Calculated properties

PBEsol with the coupling to phonons, with spin-orbit coupling predicts that TaPdPt2 (space group I4/mmm) has a Sommerfeld coefficient with SOC of 4.03 mJ/(mol K²).
PBEsol with the coupling to phonons, with spin-orbit coupling predicts that LaBi2 (space group C2/m) has a Sommerfeld coefficient with SOC of 4.48 mJ/(mol K²).
PBEsol with the coupling to phonons, with spin-orbit coupling gives NbPo3 (space group Cmcm) a Sommerfeld coefficient with SOC of 6.67 mJ/(mol K²).